compound, symmetry, functional, compression modulus [GPa]
Y6AuSe3S2, C2/m, DFT (r2SCAN), 77
SrCuS2, Cmcm, DFT (r2SCAN), 52
Sr2Zn6Ge3, P-62m, DFT (r2SCAN), 63
LaMg4Ir, Pmma, DFT (r2SCAN), 51